OH-terminated α-cristobalite SiO2(101) with 4.9 OH nm⁻² as single silanols, reaction O-TiBr3* + H2O → O-TiBr2(OH)* + HBr (co-reactant's ligand exchange; following O-H* + TiBr4 → O-TiBr3* + HBr; the grafted Ti is bonded to one O of the surface), 1.63 nm² surface cell by transition-state theory on HSE06-D3(BJ)//r2SCAN+rVV10 (remark: r2SCAN+rVV10 missed its lab check on barriers; the products lie above the transition state) → log10 of the first-order rate constant in s⁻¹ for barrier crossing from the adsorbed state at 400 °C 6.1